PET-OMAD-S (machine-learned potential) predicts that HfZr3WC5 [R3m, No. 160] (+3% axial strain along [11-20] at fixed cross-section) has a strain energy of 14.35 meV/atom and an applied uniaxial stress (σ > 0 for tension) of 12.45 GPa.